Simulation summary

Crystal; Symmetry; Case; Theory; Ionization potential (IP) [eV]; measured
BiVO4; #5; (100) surface, 12.6 Å film; HSE06; 8.6; -
NaCl-type RaO; -; (110) surface, 4.0 Å film; PBEsol; 3.1; -
SrS3; #41; (100) surface, 10.1 Å film; LDA; 4.6; -
SnS2; #166; 2D slab, 3 layers; rVV10; 6.8; SnS2 (P-3m1): ionisation energy = 6.44 eV (single crystal, 300 K, slight surface contamination, possible band bending, XPS)